Calculated properties

compound  symmetry  method  result
olivine LiInGeO4  -  r2SCAN shifted to the HSE06 gap  refractive index at 589 nm (along a) 1.84; refractive index at 589 nm (along b) 1.81; refractive index at 589 nm (along c) 1.85
TlC6OF5  #2  r2SCAN+rVV10  electrons per atom (filled shells, O 2p) 4.7; band centre from the valence band top (filled shells, O 2p) -3.69 eV; electrons per atom (filled shells, F 2p) 5.2; band centre from the valence band top (filled shells, F 2p) -6.87 eV